Q: What does r2SCAN+rVV10 give for Cu2CdGeTe4(001) covered by Ag(100)?
A: The shortest distance across is 2.64 Å and the interface dipole is -0.159 eV.

Q: What does r2SCAN+rVV10 give for CaMoO4(112) covered by fcc Co(110)?
A: The shortest distance across is 1.94 Å and the interface dipole is 0.397 eV.

Task: estimate the r2SCAN+rVV10 result for Cmcm Hf3AlN(021) on P3221 SiO2(10-10), fit 2.
Answer: shortest distance across 1.83 Å and interface dipole 0.0629 eV

Q: What does r2SCAN+rVV10 give for I-4 Ni3P(110) on Fm-3m BaS(100)?
A: The shortest distance across is 2.36 Å and the interface dipole is 2.04 eV.

Q: What does r2SCAN+rVV10 give for BaF2(111) covered by Bi(0001)?
A: The shortest distance across is 3.46 Å and the interface dipole is 0.368 eV.

Task: estimate the r2SCAN+rVV10 result for YCuO2(11-20) covered by Cd(10-10).
Answer: shortest distance across 2.37 Å and interface dipole 1.22 eV

Q: What does r2SCAN+rVV10 give for P21/m Nb2Se3(10-1) on Fm-3m CaF2(111)?
A: The shortest distance across is 2.23 Å and the interface dipole is 0.824 eV.

Task: estimate the r2SCAN+rVV10 result for VFeSb(110) covered by Re(0001).
Answer: shortest distance across 2.48 Å and interface dipole 1.15 eV

Task: estimate the r2SCAN+rVV10 result for NaF(100) covered by Au(100).
Answer: shortest distance across 2.85 Å and interface dipole 0.736 eV

Q: What does r2SCAN+rVV10 give for ScAlO3(001) covered by YIr2(110)?
A: The shortest distance across is 2.08 Å and the interface dipole is 0.726 eV.

Task: estimate the r2SCAN+rVV10 result for Ga2AsP(100) [zincblende (110)] covered by ZrN(100).
Answer: shortest distance across 2.67 Å and interface dipole -2.61 eV

Q: What does r2SCAN+rVV10 give for Ge(111) covered by Ge4As2Te7(0001)?
A: The shortest distance across is 3.23 Å.